Simulation summary

Formula & Case & Theory & Remark & Result \\
\hline
a free-standing (010) film of 2 cation layers cut from polar orthorhombic (Pmn21) HfO2 & indexed on a 3.4 × 5.1 × 3.8 Å cell, bare & HSE06 on r2SCAN+rVV10 geometries & not checked against measurements; the k-mesh can miss a band edge & E$_{vac}$ − E$_{CBM}$(bulk) averaged over both faces 2.62 eV \\
isolated slab with 8 metal-atom layers built from bulk P42/nmc ZrO$_2$ in the (100) orientation & orientation given for a 3.6 × 3.6 × 5.2 Å bulk cell, each surface carrying 1 adsorbed HF per 37 Å² & r2SCAN+rVV10 & not checked against measurements; sensitive to the arrangement of H; the k-mesh can miss a band edge & E$_{vac}$ − E$_{CBM}$(bulk) averaged over both faces 3.10 eV \\
vacuum-separated Hf$_{0.5}$Zr$_{0.5}$O$_2$ (101) slab containing 8 cation planes and constructed from the non-centrosymmetric orthorhombic structure (space group Pca2_1) & P along c, Hf and Zr ordered on alternate planes, adsorption of 1 × (Cl⁻ on the positive side, H⁺ on the negative side) per 37 Å² & one-shot HSE06 on r2SCAN+rVV10 orbitals and geometries & not checked against measurements; sensitive to the arrangement of H; the k-mesh can miss a band edge & E$_{vac}$ − E$_{CBM}$(bulk) at the positive polar face 2.47 eV; electron affinity χ of the negatively poled surface, referenced to the bulk conduction band minimum 1.12 eV \\